DFT results

Li2SnBi [P4/mmm] by r²SCAN+rVV10, for the best-conducting or the mean polarisation -> lowest plasmon energy for the electric field along the most conductive direction or averaged over directions 13.30 eV